Calculated properties

Formula & System & Functional & Remark & He ion energy required to give the threshold recoil in a head-on elastic collision [eV] & Ne ion energy required to give the threshold recoil in a head-on elastic collision [eV] & Ar ion energy required to give the threshold recoil in a head-on elastic collision [eV] & Kr ion energy required to give the threshold recoil in a head-on elastic collision [eV] & Xe ion energy required to give the threshold recoil in a head-on elastic collision [eV] & Knock-on threshold (incident electron energy) [keV] \\
\hline
clean Ru(0001) + 1.3 Br/nm² & recoil ejection of Br from the surface, 0.76 nm² slab at 0 K, outermost Br launched along the outward normal, 3 bonds to substrate Ru & r2SCAN molecular dynamics & this method missed its lab check on differences between elements' cohesive energies; from the kinematics of one elastic head-on hit from behind, so not a sputtering threshold & 20.9 & 5.91 & 4.28 & 3.81 & 4.04 & 124 \\
clean Cu(110) + 5.6 S/nm² & recoil ejection of S from the surface, 0.72 nm² slab at 0 K, outermost S launched along the outward normal, 5 bonds to substrate Cu & r2SCAN molecular dynamics & this method missed its lab check on differences between elements' cohesive energies; from the kinematics of one elastic head-on hit from behind, so not a sputtering threshold & 13.2 & 5.48 & 5.26 & 6.49 & 8.24 & 71.0 \\